[HSE06-D3(BJ) on r2SCAN+rVV10 geometries] heterostructure of monolayer MoS₂ on polar monolayer CuBiP₂S₆, 2×2 overlayer on a 1×1 polar layer strained to match it, going from the state polarized away from MoS₂ to the state polarized toward it (remark: not checked against measurements): ESP step change (top-side vacuum minus bottom-side vacuum) = 0.560 V
[ωB97M-V/SMD//B3LYP-D4 with no outer waters] aqueous [Mn(NH3)4(H2O)2]³⁺, octahedral, quintet: Wiberg bond order of the Mn–NH3 bond = 0.38, Mn–OH2 Wiberg bond index = 0.16
[DFT-PBEsol] pseudomorphic Pd on Au(100) (remark: the same calculation in r2SCAN+rVV10 missed its lab check on wetting): per-atom energy of deposited monolayer 1 relative to the unstrained bulk metal (negative if the film wets the substrate) = 0.29 eV, formation energy per atom of monolayer 2 relative to the unstrained bulk metal = 0.05 eV, formation energy per atom of monolayer 3 relative to the unstrained bulk metal = 0.03 eV, change in surface free energy from the first ML at 0 K, with the metal chemical potential set to the bulk metal = 0.56 J/m^2, binding energy per atom of the first monolayer relative to free atoms (positive = bound) = 4.15 eV, overlayer-to-subsurface energy difference per atom, E_sub − E_surf, for the first ML capped by one substrate layer = -0.48 eV
[rev-vdW-DF2] the reaction MoO2Cl2* → MoO2Cl* + Cl* on Mo(110) precovered with 10.7 Si per nm², 1.12 nm² cell (remark: this method missed its lab check on clean surfaces' barriers; an adsorbed state may be short-lived): intrinsic activation energy of the surface step, from the adsorbed reactant = 0.29 eV